ErFeO3 (Pnma), at 600 K | r2SCAN+U | lattice contribution to the thermal conductivity 2.7 W/m·K | κ_L (isotopically pure) 2.7 W/m·K | κ_L at 100 nm grain size 2.2 W/m·K | thermal diffusivity α (lattice only) 0.76 mm²/s | constant-volume heat capacity 3.51 MJ/(m³ K) | heat-capacity-weighted phonon–phonon linewidth in per cent of frequency 5.7
MgBaSi (P4/nmm, #129), free carriers (electrons) | HSE06+SOC | absolute Seebeck coefficient S(T = 900 K) at doping level N = 1e+18 cm⁻³ 28 μV K⁻¹ | absolute Seebeck coefficient S(T = 900 K) at doping level N = 1e+19 cm⁻³ 27 μV K⁻¹ | absolute Seebeck coefficient S(T = 900 K) at doping level N = 1e+20 cm⁻³ 14 μV K⁻¹ | absolute Seebeck coefficient S(T = 900 K) at doping level N = 1e+21 cm⁻³ -48 μV K⁻¹
NaFe2HP2O8 (P-1, #2), at T = 300 K | r2SCAN+U | cutoff frequency for 50% of the phonon heat transport 38 cm-1 | cutoff frequency for 90% of the phonon heat transport 130 cm-1
InAgGeTe4 (I-4, #82), free carriers (electrons) | HSE06+SOC | absolute Seebeck coefficient S(T = 600 K) at doping level N = 1e+18 cm⁻³ -577 μV K⁻¹ | absolute Seebeck coefficient S(T = 600 K) at doping level N = 1e+19 cm⁻³ -382 μV K⁻¹ | absolute Seebeck coefficient S(T = 600 K) at doping level N = 1e+20 cm⁻³ -209 μV K⁻¹ | absolute Seebeck coefficient S(T = 600 K) at doping level N = 1e+21 cm⁻³ -86 μV K⁻¹